Computed values

SnGeSi$_4$ in Imm2, ε$_{biax}$ = +1.5% in the (001) plane; GGA-PBEsol; energy relative to the unstrained cell: 4.078 meV/atom; mean in-plane stress, positive in tension: 1.932 GPa
Ti$_3$Ta$_3$C$_4$Si$_2$ in P3m1, ε$_{biax}$ = +3% in the (10$\bar{1}$0) plane; SevenNet-0 (machine-learned potential); energy relative to the unstrained cell: 20.59 meV/atom; mean in-plane stress, positive in tension: 8.679 GPa
L10 PtZn in P4/mmm, -3.6% biaxial strain in the (001) plane; GGA-PBEsol (remark: doubtful); energy relative to the unstrained cell: 25.43 meV/atom
wurtzite InAs, ε$_{biax}$ = +2.4% in the (11$\bar{2}$0) plane; GFN1-xTB (tight binding); energy relative to the unstrained cell: 7.743 meV/atom; mean in-plane stress, positive in tension: 1.886 GPa